Simulation summary

Calculations on Ag1 Cl6 Cs2 Y1 [P4/mmm] with GGA-PBEsol yield an electron effective mass of 0.70 electron masses.
Calculations on B1 AgCl (+4.5% shear deformation between [001] and [110]) with PBE+D3 yield an electron effective mass of 0.27 electron masses. In experiments on unstrained AgCl (Fm-3m), the electron mass is 0.41 m_e (polaron).
With BLYP+D3, we obtain for Cl3 Cs1 Cu1 [C2221] (under biaxial strain of -0.5% in the (001) plane) (remark: doubtful: the gap is so narrow that the bands may be inverted) an electron effective mass of 3.14 electron masses.
Calculations on Ge3 Si2 Sn1 [I-4m2] with WC (remark: doubtful: the gap is so narrow that the bands may be inverted) yield an electron effective mass of 0.07 electron masses.
With GGA-PBE, we obtain for Cs2 O3 S1 Sc2 [R-3m] an electron effective mass of 0.41 electron masses.
Calculations on Mo3 Te8 W1 [Pmm2] with r2SCAN+rVV10 (remark: doubtful) yield an electron effective mass of 0.51 electron masses.
Calculations on Li1 Na3 S4 [P-3m1] (under biaxial strain of -1.2% in the (0001) plane) with vdW-DF-cx yield an electron effective mass of 0.59 electron masses.
Calculations on Ge1 O8 Sn3 [C2/m] (-4.5% uniaxial strain parallel to [100]) with GGA-PBEsol yield an electron effective mass of 0.18 electron masses.
With PBE+D3(BJ), we obtain for InAl2BN4 [Cm] an electron effective mass of 0.32 electron masses.
With GGA-PBEsol, we obtain for Nb2 O5 [Pbam] (+1% uniaxial strain parallel to [010]) an electron effective mass of 0.74 electron masses. When Nb2 O5 (α) is measured, the electron mass is 4 m_e (oxygen-deficient, n-type, Seebeck effect).
With GGA-PBEsol, we obtain for a sheet of SrBiSe2F an electron effective mass of 0.11 electron masses.
With GGA-PBE, we obtain for Br1 F4 P1 [P4/nmm] an electron effective mass of 0.58 electron masses.
With GGA-PBE, we obtain for In2 O6 Si1 Zn1 [R-3] an electron effective mass of 0.21 electron masses.
With GGA-PBE, we obtain for Bi1 Na1 O6 Zr2 [Amm2] an electron effective mass of 0.52 electron masses.
With GGA-PBE, we obtain for Ge1 O4 Sn1 [Pmn21] (+2% (010) biaxial strain, out-of-plane dimension fixed) (remark: doubtful: the gap is so narrow that the bands may be inverted) an electron effective mass of 0.14 electron masses.
Calculations on ZnTiO3 [R-3] (on the lattice of CdTiO3) with GGA-PBEsol (remark: doubtful) yield an electron effective mass of 2.76 electron masses.
Calculations on S1 Se1 Te1 Zn3 [P3m1] with GLLB-SC yield an electron effective mass of 0.13 electron masses.
Calculations on C2 Ge1 Si1 [P3m1] with GGA-PBEsol yield an electron effective mass of 0.32 electron masses.
Calculations on beta-Li2TiO3 [C2/c] (under biaxial strain of -1% in the (100) plane) with GGA-PBE yield an electron effective mass of 1.75 electron masses.
Calculations on Ge1 Mn1 O4 [Cmmm] (under biaxial strain of +1% in the (001) plane) with GGA-PBE yield an electron effective mass of 0.42 electron masses.
Calculations on Br1 Cl1 Li6 O2 [P4/mmm] with GGA-PBEsol (remark: doubtful) yield an electron effective mass of 0.42 electron masses.
With r2SCAN+rVV10, we obtain for Br1 Mo1 Te4 [P-1] (4 GPa) an electron effective mass of 0.34 electron masses.
With r2SCAN+rVV10, we obtain for K2 Nb1 O6 Sb1 [Pm] an electron effective mass of 0.27 electron masses.
Calculations on Ba2 O6 Pb1 Ti1 [P4/mmm] with AM05 yield an electron effective mass of 0.29 electron masses.